DFT results

Crystal; System; Method; Remark; ⁷¹Ga QCC (C_Q) [MHz]
low-density a-InGaZnO₄ model with ρ = 5.53 g·cm⁻³; "Ga atom (bonded to 4 O; 3.24 Å from the defect) at interstitial H (charge +1; as a hydroxyl; nearest metals Zn at 2.6 Å, In at 2.7 Å, In at 2.8 Å, Ga at 3.2 Å and Ga at 3.2 Å)"; LAK on r²SCAN geometries; "such values missed their lab check; a learned potential made the glass; includes a lasting rearrangement of the glass"; 19.7